crystal & symmetry & case & functional & remark & result \\
\hline
α-aluminum(III) oxide & - & nitrogen–fluorine complex (NO–FO), charge +1, spin 1/2, about C1 symmetry, nucleus: O with 4 Al at 1.85 to 2.03 Å, 2.72 Å from the atom with the most spin & r²SCAN on HSE06 geometries & - & e²qQ/h for ¹⁷O 2.23 MHz; integrated spin magnetization in the atom's Voronoi volume 0.042 electrons \\
a shorted capacitor of wurtzite Al0.67Sc0.33N (0001) between W(110) electrodes & - & 8 cation planes thick, ordered alloy with zigzag chains of the rarer cation, bcc W strained to fit the film, abrupt single-domain model, with 1/3 N added for each outermost cation at its top interface, polarized away from the top interface, at the interface that the polarization points toward & r²SCAN+rVV10 & not checked against measurements & surface density of contacts between the film's N and the electrode's W 1.2 per nm²; shortest contact distance between film N and electrode W atoms 2.65 angstrom; average contact length d$_{avg}$ from nitrogen in the film to tungsten in the electrode 2.65 angstrom; surface density of contacts between the film's Al and the electrode's W 18.1 per nm²; shortest contact distance between film Al and electrode W atoms 2.75 angstrom; average contact length d$_{avg}$ from aluminum in the film to tungsten in the electrode 3.02 angstrom \\
(111) facet of CaF$_2$ & - & reaction Ca(C2H5)* + F* + Zn(C2H5)2(g) → Ca(C2H5)2* + ZnF(C2H5)(g) at a top Ca atom (originally bonded to 7 F), simulation cell with a 1.52 nm² cross-section parallel to the surface & r²SCAN+rVV10 & not checked against measurements & reaction energy ΔE for taking up the ligand 2.03 eV \\
ruthenium monoaluminide & Pm$\bar{3}$m & Sn randomly substituted for Al, defect-to-lattice-site ratio 25.0:100, corresponding to 50% of the aluminum positions & LDA on PBEsol geometries & - & density of states at the Fermi level 0.50 states/(eV atom) \\
SF$_6$ on the fully Si–Cl terminated Si(111) surface & - & molecular adsorption, coverage 0.87 nm⁻² & r²SCAN+rVV10 & - & shortest nonbonded distance from F of the adsorbed species to Cl of the substrate surface 3.33 angstrom; largest change in S-F bond length on adsorption 0.001 angstrom \\
iridium & Fm$\bar{3}$m & (111) cleavage through a layer of interstitial He, He areal density 3.91 nm⁻², i.e. 1 per 4 in-plane primitive cells, uncharged cell, interlayer spacing 2.22 Å at the cut & DFT-r2SCAN & - & unrelaxed cleavage energy at full separation 2.896 J m⁻² \\
the reaction Ta(cyclo[CCHCHCHCH])(CO)4* → Ta(CO)4* + cyclo[CCHCHCHCH]* on N-terminated ε-TaN(10-11) & - & - & harmonic transition-state theory on rev-vdW-DF2 & this method missed its lab check on barriers; an adsorbate's ring lies on the surface, and has nearly left its metal & log10 k$_f$(200 °C) in s⁻¹ 8.0; log10 k$_f$(300 °C) in s⁻¹ 8.8; log10 k$_f$(400 °C) in s⁻¹ 9.4 \\
aluminium nitride & P6$_3$mc & cleavage along the (0001) plane, wurtzite, asymmetric cut between planes 1.90 Å apart, Al outermost on one half, N on the other & DFT-r2SCAN & - & traction at a rigid opening displacement of 1.4 Å 34.2 GPa; traction at a rigid opening displacement of 1.9 Å 16.1 GPa; traction at a rigid opening displacement of 2.6 Å 3.93 GPa; traction at a rigid opening displacement of 3.6 Å 0.74 GPa \\
amorphous InGaZnO4 of low density (4.75 g/cm³) & - & In atom (neighbours O at 2.06, 2.09, 2.18, 2.20 and 2.23 Å; nearest metal Zn at 2.95 Å; 6.76 Å from the defect) at an O vacancy with one H 3.1 Å away (charge 0; as H on metal; the missing O was bonded to 1 In, 1 Ga and 1 Zn; the metals nearest to the vacant site are In at 1.7 Å, Zn at 2.2 Å, Zn at 3.2 Å, In at 3.4 Å and Ga at 3.4 Å) & DFT-r2SCAN & not checked against measurements; a learned potential made the glass; this method's Ga and In couplings were 30 to 70% too small in two measured radicals; the isotropic part lacks core polarization; this form is never the stable one in HSE06 & A$_{iso}$(¹¹⁵In) 33.8 MHz; A$_{min}$(¹¹⁵In) (hyperfine principal value of smallest magnitude) 33.6 MHz; intermediate-magnitude principal value of the ¹¹⁵In hyperfine tensor 33.6 MHz; principal ¹¹⁵In hyperfine coupling constant of greatest magnitude 34.0 MHz \\
Sn-substituted α-Ga$_2$O$_3$ (R-3c) ([Sn] = 1.3×10²¹ cm⁻³, 3.12% of Ga sites) & - & non-SOC calculation, ordered array of neutral impurities, host at its undoped r2SCAN lattice constants & TASK on r²SCAN geometries & not checked against measurements & free-electron count per dopant 1 \\
gaseous c-C4H8 & - & name: cyclobutane & binary-encounter-Bethe (BEB) theory on G0W0 levels//ωB97X-D3(BJ) & not checked against measurements & k$_{ion}$ (Maxwellian electrons, k$_{BT}$ = 2 eV) 1.8e-16 m³/s; k$_{ion}$ (Maxwellian electrons, k$_{BT}$ = 3 eV) 1.8e-15 m³/s; k$_{ion}$ (Maxwellian electrons, k$_{BT}$ = 5 eV) 1.3e-14 m³/s; k$_{ion}$ (Maxwellian electrons, k$_{BT}$ = 10 eV) 7.5e-14 m³/s \\
2H-WSe$_2$ (P63/mmc) with 6.25% of the Se atoms replaced by Cl (2.0×10²¹ cm⁻³) & - & regular array of neutral impurities in a bulk layered crystal clamped at its undoped r2SCAN+rVV10 lattice & r²SCAN+rVV10 & not checked against measurements; rough, as the carriers share unlike valleys & average linear lattice strain if the cell were allowed to relax -0.251 %; relative change in lattice parameter c on relaxing the cell -0.214 %; stress-free strain perpendicular to c -0.270 %; dopant lattice expansion coefficient β = (Δa/a)/N -1.24 Å3; calculated lattice-strain component of ΔE$_g$ upon doping -0.008 eV \\